First-principles data

When a neutral Cs-on-Rb antisite defect (CsRb) in Cl6CsRbSn (F-43m, #216) (36-atom cell, from the pure elements) is calculated with PBEsol, the defect formation energy is -0.21 eV. When a neutral Sb-on-In antisite defect (SbIn) (site 1 of 6) in AsIn6P4Sb (Pm, #6) (24-atom cell, from the pure elements) is calculated with PBEsol, the defect formation energy is 1.80 eV. When a neutral Cu-on-Au antisite defect (CuAu) in AuCuNi4Sn2 (R-3m, #166) (32-atom cell, from the pure elements) is calculated with PBE (remark: doubtful: it includes the strain energy of another functional's geometry), the defect formation energy is -0.40 eV. When a neutral H interstitial defect (H_i) in titanium monosilicide (TiSi) (Cmmm, #65) (32-atom cell, Si-rich) is calculated with r2SCAN, the defect formation energy is 0.73 eV.